Calculated properties

Calculations on boron diffusing interstitially in orthorhombic titanium silicide TiSi in Pnma with r²SCAN+rVV10 on rescaled r²SCAN geometries (remark: not checked against measurements) yield a classical migration barrier in the [010] direction (no zero-point correction) of 1.75 eV and a migration energy Em along [010] including r2SCAN ZPE of 1.74 eV.

Calculations on nitrogen diffusing interstitially in orthorhombic iridium silicide IrSi in Pnma with r²SCAN+rVV10 on rescaled r²SCAN geometries (remark: not checked against measurements; reaching this path from the most stable site may cost more) yield a classical migration barrier in the [010] direction (no zero-point correction) of 1.23 eV and a migration energy Em along [010] including r2SCAN ZPE of 1.19 eV.